Calculated properties

With DD-PBE0 on HSE06 geometries, we obtain for Ru_Zr in monoclinic ZrO2 in P21/c (charge -1, spin 1/2, about C1 symmetry, nucleus: Zr with 7 O at 2.05 to 2.29 Å, 3.33 Å from the atom with the most spin) (remark: hardly checked against measurements for such a metal; the isotropic part lacks core polarization) a ⁹¹Zr anisotropic hyperfine coupling constant b (A∥ = a + 2b) of -0.73 MHz.
With HSE06, we obtain for Ag on Hf's site in HfZrO4 in Pc (polar orthorhombic phase, Hf and Zr in alternate (001) planes, charge 0, spin 1/2, about C1 symmetry, nucleus: Zr with 7 O at 2.02 to 2.27 Å, 2.1 Å from the atom with the most spin) (remark: hardly checked against measurements for such a metal; the isotropic part lacks core polarization) a ⁹¹Zr anisotropic hyperfine coupling constant b (A∥ = a + 2b) of -0.38 MHz.